DFT results

compound  symmetry  system  functional  remark  result
Mg2Pt4Pd2B  I4/mmm  (101) surface, 4.6 Å film  r²SCAN+rVV10  -  density of electronic states g(E) within roughly 0.2 eV on either side of the Fermi level 0.661 states/eV per atom
Ta3WMo  C2/m  (110) surface, 8.6 Å slab  SevenNet-0 (machine-learned potential)  -  surface formation energy 2.99 J m-2
Sc2HfB6  P6/mmm  neutral B vacancy defect, 27-atom host supercell  PBEsol  -  density of electronic states g(E) within roughly 0.4 eV on either side of the Fermi level 0.309 states/eV per atom
CrB-type VB  -  (100) surface, 9.0 Å slab  PBEsol  -  surface formation energy 4.81 J m-2
La3BiS2  P-3m1  (11-20) surface, 6.4 Å slab  r²SCAN+SOC  -  density of electronic states g(E) within roughly 0.2 eV on either side of the Fermi level 0.453 states/eV per atom
Fe12PtPd3  Im-3m  neutral Pd-on-Fe antisite, 32-atom cell, from the pure elements  PBEsol  -  formation energy -0.28 eV
LaCu4Al8  Immm  neutral Al interstitial, 26-site supercell, all Δμ = 0 relative to the elemental phases  SCAN+rVV10  doubtful: it includes the strain energy of another functional's geometry  formation energy 2.46 eV
UV2  Fd-3m  -  HSE06  -  density of electronic states g(E) within roughly 0.4 eV on either side of the Fermi level 1.199 states/eV per atom
Ba4SbSe2Br  I4/mmm  neutral Sb interstitial, 32-site supercell, all Δμ = 0 relative to the elemental phases  PBEsol  -  formation energy 2.21 eV
WIr2Al  P4/mmm  (110) surface, 8.0 Å slab  HSE12s+SOC  -  density of electronic states g(E) within roughly 0.2 eV on either side of the Fermi level 0.480 states/eV per atom
Y2NbVO8  I-4m2  -  LDA  doubtful: it includes the strain energy of another functional's geometry  mixing energy relative to YVO4 and YNbO4 in the I41/amd structure 2.292 meV atom⁻¹
NaSr2O6I  Fm-3m  -  PBEsol  doubtful  mean NN distance 2.131 Å
Hf2TaS4Se2  P3m1  neutral Se on the Ta site, 36-atom host supercell  r2SCAN  -  density of electronic states g(E) within roughly 0.4 eV on either side of the Fermi level 0.221 states/eV per atom
ordered In2S1.5Se1.5  Cm  substitutional Br on the Se site (site 2 of 3), site fraction 1/9  HSE06  -  computed maximum bandgap in the neighbourhood of the Fermi energy 1.610 eV; computed E_LUMO − E_HOMO 0.000 eV
AlB5N6  C2  (100) surface, 4.0 Å slab  HISS  -  computed electronic band gap 2.24 eV
HfTiN2  R3m  -  TASK  -  density of electronic states g(E) within roughly 0.4 eV on either side of the Fermi level 0.330 states/eV per atom